First-principles data

- Cu2SeS (P-4m2): isotropic Eliashberg theory in PBEsol superconducting critical temperature Tc from the isotropic Eliashberg equations 1.7 K
- rubidium tetrafluorobromate (I4/mcm): r2SCAN+rVV10 ρ 3.53 g/cm³, decomposition energy (negative if stable) -61 meV atom⁻¹, cohesive energy (E_coh) 2.75 eV per atom
- Ta4Zn3Mg5O18 (P3): HSE06 theoretical minimum direct band gap 5.53 eV
- YNi4P2 (P42/mnm): r2SCAN+rVV10 net transport spin polarization along the majority-spin direction 0.0 %, rms group velocity of electrons at the Fermi energy 2.23 10⁵ m/s, smallest unscreened plasma frequency for any polarisation direction 2.47 eV, ρλ product 16.8 10⁻¹⁶ Ω m², product of bulk resistivity and mean free path along the most favourable axis 13.1 10⁻¹⁶ Ω m², product of bulk resistivity and mean free path along the least favourable axis 19.5 10⁻¹⁶ Ω m²
- KBiI4O12 (P21212): r2SCAN+rVV10 static relative permittivity 15.7
- thortveitite-type In2Ge2O7 (C2/m): r2SCAN net magnetization 0.00 μB/atom
- WTeO6 (P312): r2SCAN electronic part of the relative permittivity at the r²SCAN level 5.57
- Zr6CoSb2 (P-62m): r2SCAN theoretical E_gap 0.00 eV
- WScErO6 (P312): r2SCAN ρ 7.25 g/cm³, decomposition energy (negative if stable) 41 meV atom⁻¹
- VTi2SrNaSiO10 (C2): r2SCAN static relative permittivity 30.3
- LaFrO2 (P4/nmm): HSE06 net magnetization 0.00 μB/atom
- Sn2KSbTe4 (R-3m): HSE06 theoretical minimum direct band gap 0.69 eV
- Ta2SeS3 (P-3m1): r2SCAN E_f -1.11 eV per atom
- LiMg3Au4Ge4 (P-43m): r2SCAN smallest eigenvalue of the plasma frequency tensor 6.24 eV, flat-surface absorptance averaged over the solar spectrum 31 %, plasmonic figure of merit −ε′/ε″ at 633 nm 1.91, reflectance at 633 nm 77 %, visible light transmission (VLT) at 10 nm film thickness 61 %, difference in %R between polarizations (λ = 633 nm) 0 points
- VCu2NaS4 (P-42m): r2SCAN E_f -0.86 eV per atom
- LiNaI2 (I-42d): r2SCAN maximum thickness-extensional electromechanical coupling k_t² 4.5 %, highest longitudinal piezoelectric stress constant 0.19 C m⁻², maximum effective transverse piezoelectric coefficient e31,f 0.23 C m⁻², (e31,f²/ε)_max 1.3 GPa, dh 0.0 pC/N
- barium bromide chloride (F-43m): r2SCAN+rVV10 (remark: without LO-TO splitting) ω_max(Γ) 138 cm⁻¹
- Bi2BaO4 (C2/m): r2SCAN theoretical minimum direct band gap 3.23 eV
- RhTaP (Pnma): r2SCAN, from the Fermi surface directionally averaged Drude plasma energy 3.12 eV
- ThPa3Co4Sn4 (P-43m): r2SCAN net magnetization 0.00 μB/atom
- NbYGe (P4/nmm): r2SCAN net magnetization 0.23 μB/atom
- CuSiPS (Pca21): r2SCAN ρ 3.63 g/cm³, decomposition energy (negative if stable) -13 meV atom⁻¹, cohesive energy (E_coh) 4.15 eV per atom
- ZnHgPd2 (P4/mmm): PBEsol e-ph-limited resistivity at 300 K, minimised over current direction 3.16 μΩ·cm, electrical resistivity anisotropy ratio (max/min) 1.60, phonon-limited electrical resistivity at 77 K from the Ziman formula 0.81 μΩ·cm, phonon-limited temperature coefficient of resistivity α (300 K) 0.35 % per K, Drude transport lifetime τtr at T = 300 K 26.5 fs, plasma frequency (PBEsol) 6.63 eV
- Na2CuAs (Cmcm): r2SCAN electronic part of the relative permittivity at the r²SCAN level 9.44
- Sn3Zr6HfB8 (P-6m2): PBEsol net magnetization 0.00 μB/atom
- PdAgRb2Cl5 (P4/mmm): a calculation of effective masses (r2SCAN on HSE06's structure, without spin-orbit coupling) max(m_DOS,e, m_DOS,h) from r2SCAN 1.47 m0
- Sn3Li (R-3m): r2SCAN net magnetization 0.00 μB/atom
- HfBeC (P-6m2): r2SCAN volume 10.0 Å3/atom
- zinc iodide (I-42d): r2SCAN+rVV10 E_f -0.67 eV per atom; vs experiment: ZnI2 (I41/acd): formation enthalpy -49 kcal/mol
- Cu2HgBr2 (I4/mmm): HSE06+D3 theoretical E_gap 2.01 eV
- ZrHfSrBaO6 (P4mm): HSE06 theoretical E_gap 4.94 eV
- ScRhH3 (Cmcm): r2SCAN electrical resistivity due to phonon scattering at 300 K in the direction of highest conductivity, calculated with r²SCAN 2.87 μΩ·cm, resistivity ratio of the least conductive to the most conductive direction at the r2SCAN level 79.09, electrical resistivity due to phonon scattering at 77 K, calculated with Ziman's formula and the r2SCAN functional 0.92 μΩ·cm, r2SCAN relative temperature coefficient of the electron-phonon resistivity, d(ln ρ)/dT, at 300 K 0.491 % per K, r2SCAN Drude scattering time τ at 300 K 39.6 fs, r2SCAN plasma frequency 3.84 eV